At the r²SCAN level, ordered Hf0.5Zr0.5WO4 (space group C222) (remark: doubtful: it includes the strain energy of another functional's geometry) shows an energy of mixing from HfWO4 and ZrWO4 in the I-4m2 structure of -5.683 meV/atom.